Simulation summary

Within r²SCAN with HSE06 band edges, W on Nb's site in LiNb3O8 [Cmcm] (site 8f at 0 0.13 0.56) (remark: further charges may be stable; Its formation energy is below zero at every Fermi level, so either the crystal takes up this defect in bulk, or a competing phase that would limit it isn't listed) is found to have a number of unpaired electrons in the +1 charge state of 0.00 and a number of unpaired electrons in the 0 charge state of 1.

Within r²SCAN with HSE06 band edges, an aluminum substitutional on silicon (Al_Si) in diopside (calcium magnesium metasilicate) is found to have a number of unpaired electrons in the +2 charge state of 1, a number of unpaired electrons in the +1 charge state of 0.00, a number of unpaired electrons in the 0 charge state of 1 and a number of unpaired electrons in the -1 charge state of 0.00.

A silver self-interstitial (Agᵢ) in CdAg₂O₄ [I4₁/a, no. 88] was studied in r²SCAN with HSE06 band edges (remark: further charges may be stable), where its number of unpaired electrons in the +2 charge state equals 1, its number of unpaired electrons in the +1 charge state equals 0.00 and its number of unpaired electrons in the 0 charge state equals 1.

A cobalt substitutional on germanium (Co_Ge) in Ge₃TeSe₂ [P3m1, no. 156] (Wyck. 1b, frac. coords. 1/3 2/3 0.32) was studied in r²SCAN+rVV10 with HSE06 band edges, where its number of unpaired electrons in the 0 charge state equals 3 and its number of unpaired electrons in the -1 charge state equals 2.

Within r²SCAN with HSE06 band edges, Mo on Ta's site in BaTaF7 [Pa-3] (remark: Its formation energy is below zero at every Fermi level, so either the crystal takes up this defect in bulk, or a competing phase that would limit it isn't listed) is found to have a number of unpaired electrons in the +1 charge state of 0.00, a number of unpaired electrons in the 0 charge state of 1 and a number of unpaired electrons in the -1 charge state of 2.

An arsenic monovacancy (V_As) in IrSbAs [P2₁/c, no. 14] was studied in r²SCAN with HSE06 band edges (remark: further charges may be stable), where its number of unpaired electrons in the 0 charge state equals 1 and its number of unpaired electrons in the -1 charge state equals 0.00.

A sulfur substitutional on chlorine (S_Cl) in LaCN₂Cl [P2₁/m, no. 11] was studied in r²SCAN with HSE06 band edges, where its number of unpaired electrons in the +1 charge state equals 0.00, its number of unpaired electrons in the 0 charge state equals 1 and its number of unpaired electrons in the -1 charge state equals 0.00.

A zinc monovacancy (V_Zn) in W₂Zn₂SrBa₃O₁₂ [R3m, no. 160] (on the 3a site, fractional coordinates 0, 0, 0.63) was studied in r²SCAN with HSE06 band edges, where its number of unpaired electrons in the +4 charge state equals 0.00, its number of unpaired electrons in the +3 charge state equals 1 and its number of unpaired electrons in the -2 charge state equals 0.00.

An aluminum substitutional on magnesium (Al_Mg) in MgTe₂O₅ [Pbcn, no. 60] was studied in r²SCAN with HSE06 band edges, where its number of unpaired electrons in the +1 charge state equals 0.00, its number of unpaired electrons in the 0 charge state equals 1 and its number of unpaired electrons in the -1 charge state equals 0.00.

La on Ca's site in NaCaSiO3(OH) [P21] was studied in r²SCAN with HSE06 band edges (remark: further charges may be stable), where its number of unpaired electrons in the +1 charge state equals 0.00 and its number of unpaired electrons in the 0 charge state equals 1.

Within r²SCAN with HSE06 band edges, Ba on Sc's site in Ba2ScO3F [I4mm] (remark: further charges may be stable) is found to have a number of unpaired electrons in the 0 charge state of 1 and a number of unpaired electrons in the -1 charge state of 0.00.

Sb on Te's site in KNaTe [Pnma] was studied in r²SCAN+rVV10 with HSE06 band edges, where its number of unpaired electrons in the +1 charge state equals 2, its number of unpaired electrons in the 0 charge state equals 1 and its number of unpaired electrons in the -1 charge state equals 0.00.